Calculations on In2Au2O3S3 (C2) with PBEsol yield a hole effective mass (harmonic mean over directions) of 0.783 m_e.